With LAK + Landauer transport, we obtain for B at the Σ3 (111)[1-10] symmetric tilt grain boundary (coherent twin) in fcc Cu (interstitial, 1.51 solute atoms per nm²) (remark: the same calculation in r2SCAN missed its lab check on pure metals' clean boundaries; the solute hardly binds there; the solute's site lies off the boundary plane; may not be converged) an added area-specific resistance vs. the undoped boundary of 0.107 fΩ m², a specific resistance of 0.133 fΩ m², an electron reflection coefficient R (mean) of 12.9 % and a Landauer conductance per unit area of 0.9722 ×10¹⁵ S/m².

With LAK + Landauer transport, we obtain for Ni substituting for Si at the Σ11 (113)[1-10] symmetric tilt grain boundary in fluorite CoSi2 (1.07 solutes per nm² of boundary) (remark: the same calculation in r2SCAN missed its lab check on pure metals' clean boundaries; may not be converged) an added area-specific resistance vs. the undoped boundary of -0.36 fΩ m², a specific resistance of 1.70 fΩ m², an electron reflection coefficient R (mean) of 57.5 % and a Landauer conductance per unit area of 0.3379 ×10¹⁵ S/m².

Calculations on S at the symmetric Σ9 (114)[1-10] tilt GB in Mo (bcc) (solute in interstitial positions, 1.19 per nm² of boundary area) with PBEsol + Landauer transport (remark: the same calculation in r2SCAN missed its lab check on pure metals' clean boundaries; may not be converged) yield an added area-specific resistance vs. the undoped boundary of 0.118 fΩ m², a specific resistance of 0.957 fΩ m², an electron reflection coefficient R (mean) of 54.8 % and a Landauer conductance per unit area of 0.5733 ×10¹⁵ S/m².

With r2SCAN + Landauer transport, we obtain for O at the (10-11)[1-210] symmetric tilt grain boundary in hcp Ru (interstitial, 7.6 solute atoms per nm²) (remark: this method missed its lab check on pure metals' clean boundaries; may not be converged) an added area-specific resistance vs. the undoped boundary of 0.29 fΩ m², a specific resistance of 0.574 fΩ m², an electron reflection coefficient R (mean) of 48.2 % and a Landauer conductance per unit area of 0.8399 ×10¹⁵ S/m².

With LAK + Landauer transport, we obtain for hydrogen at a Σ5 coincidence-site-lattice symmetric tilt boundary in fcc Ir, (210) plane and [001] tilt axis (solute in interstitial positions, 3.03 per nm² of boundary area) (remark: the same calculation in r2SCAN missed its lab check on pure metals' clean boundaries) an added area-specific resistance vs. the undoped boundary of -0.018 fΩ m², a specific resistance of 0.469 fΩ m², an electron reflection coefficient R (mean) of 48.7 % and a Landauer conductance per unit area of 1.037 ×10¹⁵ S/m².

Calculations on NiAl (CsCl prototype) with Al replaced by Cl at the Σ5 [001](210) STGB (5.45 solutes per nm² of boundary) with r2SCAN + Landauer transport (remark: this method missed its lab check on pure metals' clean boundaries; may not be converged) yield an added area-specific resistance vs. the undoped boundary of 0.628 fΩ m², a specific resistance of 1.44 fΩ m², an electron reflection coefficient R (mean) of 59.5 % and a Landauer conductance per unit area of 0.4117 ×10¹⁵ S/m².

Calculations on Zn substituting for Ru at the Σ3 (112)[1-10] symmetric tilt grain boundary in CsCl-type RuAl (2.29 solute atoms per nm²) with LAK + Landauer transport (remark: the same calculation in r2SCAN missed its lab check on pure metals' clean boundaries; may not be converged) yield an added area-specific resistance vs. the undoped boundary of 0.403 fΩ m², a specific resistance of 1.10 fΩ m², an electron reflection coefficient R (mean) of 60.0 % and a Landauer conductance per unit area of 0.5457 ×10¹⁵ S/m².

Calculations on Cl substituting for Si at the (110) twin boundary in MnP-type NiSi (1.47 solute atoms per nm²) with LAK + Landauer transport (remark: the same calculation in r2SCAN missed its lab check on pure metals' clean boundaries; may not be converged) yield an added area-specific resistance vs. the undoped boundary of 0.48 fΩ m², a specific resistance of 1.67 fΩ m², an electron reflection coefficient R (mean) of 49.9 % and a Landauer conductance per unit area of 0.2998 ×10¹⁵ S/m².

Calculations on Cl at the Σ7 (321)[-111] symmetric tilt grain boundary in fcc Rh (substituting for Rh, 3.7 solute atoms per nm²) with PBEsol + Landauer transport (remark: the same calculation in r2SCAN missed its lab check on pure metals' clean boundaries; the solute changed the boundary's structure; may not be converged) yield an added area-specific resistance vs. the undoped boundary of 0.026 fΩ m², a specific resistance of 0.532 fΩ m², an electron reflection coefficient R (mean) of 55.0 % and a Landauer conductance per unit area of 1.033 ×10¹⁵ S/m².

Calculations on the C54 TiSi2 (011) twin boundary with Mn substituting for Si (areal solute density 3.53 atoms/nm², lattice parameters ordered a < b < c) with r2SCAN + Landauer transport (remark: this method missed its lab check on pure metals' clean boundaries; what a magnetic solute adds depends strongly on the functional; the functionals differ on the solute's moment; may not be converged) yield an added area-specific resistance vs. the undoped boundary of 0.89 fΩ m², a specific resistance of 1.72 fΩ m², an electron reflection coefficient R (mean) of 51.2 % and a Landauer conductance per unit area of 0.2984 ×10¹⁵ S/m².